{"formula": "perovskite zinc metagermanate", "sg": "Pnma", "case": "Ag_{Ge}, 1 of 8 replaced", "xc": "r2SCAN meta-GGA", "substitution energy E_sub [eV]": 6.7}
{"formula": "In8Al", "sg": "I4/mmm", "case": "(100) surface, 5.1 Å film", "xc": "HISS", "theoretical energy band gap [eV]": 0.0}
{"formula": "Ti5NbCN5", "sg": "P3m1", "xc": "r2SCAN-L", "DOS near EF (about ±0.4 eV) [states/eV per atom]": 0.396}
{"formula": "Rb2KOCl(100) surface", "sg": "Cmcm", "case": "4.1 Å slab", "xc": "SevenNet-l3i5 (machine-learned potential)", "γ_surf [J m⁻²]": 0.2}
{"formula": "Ca2ScPt7P3", "sg": "I-4m2", "xc": "HSE06 hybrid DFT", "DOS near EF (about ±0.4 eV) [states/eV per atom]": 0.251}
{"formula": "In5Ga3Se7S", "sg": "P1", "case": "neutral In_{i}, vs. pure elements, 32 atoms/cell", "xc": "DFT-LDA", "remark": "doubtful: it includes the strain energy of another functional's geometry", "E_form [eV]": 0.8}
{"formula": "NdOBr (neodymium oxybromide)", "sg": "P4/nmm", "case": "(100) surface, 4.0 Å slab", "xc": "GGA-PBEsol", "largest atomic spin magnetic moment [Bohr magnetons]": 2.867}
{"formula": "YNi2In(10-10) surface", "sg": "P6_3/mmc", "case": "7.5 Å slab", "xc": "DFT-LDA", "vacuum work function [eV]": 3.8}
{"formula": "cubic calcium hexafluorozirconate(001) surface", "sg": "Fm-3m", "case": "8.5 Å slab", "xc": "GGA-PBEsol", "γ_surf [J m⁻²]": 0.3}
{"formula": "Ca4SiGeO8", "sg": "Cmmm", "xc": "PBE0", "theoretical energy band gap [eV]": 6.6}
{"formula": "SnAs", "sg": "I4mm", "case": "(100) surface, 7.9 Å film", "xc": "r2SCAN meta-GGA", "average nearest-neighbor distance [Å]": 2.665, "height difference between the highest and lowest nuclei in the film [Å]": 5.772, "smallest interatomic separation [Å]": 2.652}
{"formula": "Si (silicon)", "sg": "P2_1/m", "case": "(100) surface, H-capped slab of thickness 14.2 Å", "xc": "TASK", "electron affinity [eV]": 3.8}
{"formula": "HfZrTi2Te6", "sg": "Pm", "xc": "r2SCAN meta-GGA", "mean atomic volume [A^3/atom]": 27}
{"formula": "FrRuF6", "sg": "R-3m", "xc": "r2SCAN meta-GGA", "theoretical largest gap near EF [eV]": 2.144, "theoretical E_LUMO − E_HOMO [eV]": 2.144}
{"formula": "PtV2Se6", "sg": "C2/m", "case": "atomically thin sheet, 2-layer stack", "xc": "r2SCAN meta-GGA", "DOS near EF (about ±0.2 eV) [states/eV per atom]": 0.330, "degree of spin polarisation around EF [%]": 50.49, "largest atomic spin magnetic moment [Bohr magnetons]": 1.359}
{"formula": "MgInBr3(010) surface", "sg": "Pnma", "case": "5.9 Å slab", "xc": "HSEsol", "theoretical direct band gap [eV]": 4.151}